{"compound": "β-phase Si3N4(0001) with surface group densities of 6.0 nm⁻² (NH2) and 6.0 nm⁻² (NH)", "system": "reaction N-H* + SiMe3(NEt2) → N-SiMe3* + HNEt2 (first ligand exchange), 1.50 nm² cell", "method": "ωB97M-V//r²SCAN+rVV10 with a CCSD(T) cluster correction", "remark": "r2SCAN+rVV10 missed its lab check on barriers; a higher saddle may lie on the way; includes a rearrangement after desorption", "overall barrier (largest rise from any state to a later one, desorption included) [eV]": 1.85}
{"compound": "the reaction CH2C* → CH2* + C* on Hf/N-terminated HfN(100)", "method": "harmonic transition-state theory on RPBE//rev-vdW-DF2", "remark": "the program warned about an electronic state; the barrier may be too low, as DFT didn't follow the whole path", "log10 of the forward rate constant in s⁻¹ (200 °C)": -4.4, "log10 of the forward rate constant in s⁻¹ (300 °C)": -1.4, "log10 of the forward rate constant in s⁻¹ (400 °C)": 0.8, "log10 of the backward rate constant in s⁻¹ (300 °C, per site at unit coverages)": 4.6}
{"compound": "the first intermediate in the aqueous cleavage of the Si-N bond of Si(NH2)2-NH in the ring Si(NH2)2NH(SiH2NH) (a cluster model of silicon nitride) by HF2⁻", "system": "3 further explicit waters, etchant at 1 mol/L, associative path; at this point: adduct", "method": "B3LYP-D4/C-PCM", "Si-N distance (bond to the leaving group) [Å]": 1.752, "Si-F distance (new bond) [Å]": 1.715, "angle between the new bond and the bond to the leaving group [degrees]": 95}
{"compound": "amorphous InGaZnO4", "system": "O atom (bonded to 1 In and 2 Ga; 2.94 Å from the defect) at interstitial H (charge +1; as a hydroxyl; nearest metals Ga at 2.3 Å, In at 2.7 Å, In at 2.8 Å, Ga at 2.8 Å and In at 3.0 Å)", "method": "LAK on r²SCAN geometries", "remark": "such values missed their lab check; a learned potential made the glass", "quadrupole coupling C_Q of ¹⁷O [MHz]": 5.34}